{"compound": "LiAuS2", "space_group": "C2/m", "system": "(110) surface, 12.6 Å film", "method": "SCAN", "remark": "doubtful: it includes the strain energy of another functional's geometry", "surface energy per unit area [J m-2]": 1.21}
{"compound": "Ti₃Co intermetallic", "space_group": "Imm2, orthorhombic", "system": "(100)-oriented surface, 5.7 Å film", "method": "DFT (r2SCAN)", "remark": "doubtful: it includes the strain energy of another functional's geometry", "surface energy per unit area [J m-2]": 2.14}
{"compound": "lanthanum cobalt germanide (La₃Co₂Ge₄)", "space_group": "C2/m, monoclinic", "system": "(010)-oriented surface, 6.2 Å film", "method": "BEEF-vdW", "remark": "doubtful: it includes the strain energy of another functional's geometry", "surface energy per unit area [J m-2]": 1.22}
{"compound": "Ta₅Pt intermetallic", "space_group": "C2/m, monoclinic", "system": "(110)-oriented surface, 6.3 Å film", "method": "hybrid DFT (HSE06)", "remark": "doubtful: it includes the strain energy of another functional's geometry", "surface energy per unit area [J m-2]": 2.98}
{"compound": "MnP-type ZrTe", "space_group": "Pnma", "system": "(110) surface, 8.3 Å film", "method": "DFT (r2SCAN)", "surface energy per unit area [J m-2]": 1.15}
{"compound": "ordered Ta₂Ga₀.₅Al₀.₅C(112̄0)", "space_group": "P6̄m2, hexagonal", "system": "6.2 Å film", "method": "hybrid DFT (HSE06)", "remark": "doubtful: it includes the strain energy of another functional's geometry", "surface energy per unit area [J m-2]": 2.91}
{"compound": "sodium strontium oxide (Na₂SrO₂)", "space_group": "P3̄m1, trigonal", "system": "(112̄0)-oriented surface, 9.4 Å film", "method": "DFT (r2SCAN)", "surface energy per unit area [J m-2]": 0.96}
{"compound": "Si₄C₃Ge(100)", "space_group": "Pmn2₁, orthorhombic", "system": "8.0 Å film", "method": "hybrid DFT (HSE06)", "remark": "doubtful: it includes the strain energy of another functional's geometry", "surface energy per unit area [J m-2]": 1.45}
{"compound": "ScAg₈Zn₂ intermetallic", "space_group": "C2/m, monoclinic", "system": "(110)-oriented surface, 4.0 Å film", "method": "optPBE-vdW", "remark": "doubtful: it includes the strain energy of another functional's geometry", "surface energy per unit area [J m-2]": 1.06}
{"compound": "Y4Zn3Sn", "space_group": "R-3m", "system": "(10-10) surface, 7.3 Å film", "method": "PET-OMAD-S (machine-learned potential)", "surface energy per unit area [J m-2]": 1.14}
{"compound": "CaBiS2Br", "space_group": "C2/m", "system": "(100) surface, 13.2 Å film", "method": "DFT (r2SCAN)", "surface energy per unit area [J m-2]": 0.36}
{"compound": "ordered Cd₀.₄Hg₀.₄Zn₀.₂Se(100)", "space_group": "I4̄m2, tetragonal", "system": "8.5 Å film", "method": "SG4", "remark": "doubtful: it includes the strain energy of another functional's geometry", "surface energy per unit area [J m-2]": 0.23}